DFT results

[r2SCAN with spin–orbit coupling] Cu2ZnGeSe2S2 (Pmn21), electrons (remark: The undoped crystal's own electrons and holes change the coefficient by 10 μV/K or more up to 10¹⁸ per cm³ at 900 K, and the second set's often at heavier doping and lower temperature too. Those values hang on the gap, and on giving electrons and holes the same relaxation time. r2SCAN usually makes a gap too narrow. HSE06 gives these bands a gap of 1.45 eV): (S²σ/τ)_max at T = 300 K subject to abs(S) ≥ 100 μV/K = 1.4 ×10¹⁰ W/(m K² s), (S²σ/τ)_max at T = 600 K subject to abs(S) ≥ 100 μV/K = 14 ×10¹⁰ W/(m K² s)
[HSE06 with spin–orbit coupling] Cu2ZnSnS4 (I-4), holes: maximum power factor per unit relaxation time (PF/τ) at 300 K = 17 ×10¹⁰ W/(m K² s), maximum power factor per unit relaxation time (PF/τ) at 600 K = 46 ×10¹⁰ W/(m K² s), maximum power factor per unit relaxation time (PF/τ) at 900 K = 75 ×10¹⁰ W/(m K² s)
[r2SCAN with spin–orbit coupling] Al4 O11 Y4 (P1), mobile electrons: maximum power factor per unit relaxation time (PF/τ) at 300 K = 6.9 ×10¹⁰ W/(m K² s), maximum power factor per unit relaxation time (PF/τ) at 600 K = 15 ×10¹⁰ W/(m K² s), maximum power factor per unit relaxation time (PF/τ) at 900 K = 18 ×10¹⁰ W/(m K² s)
[HSE06 with spin–orbit coupling] Ge1 O4 Pd1 (C2/m), p-type conduction: maximum power factor per unit relaxation time (PF/τ) at 300 K = 16 ×10¹⁰ W/(m K² s), maximum power factor per unit relaxation time (PF/τ) at 600 K = 34 ×10¹⁰ W/(m K² s), maximum power factor per unit relaxation time (PF/τ) at 900 K = 46 ×10¹⁰ W/(m K² s)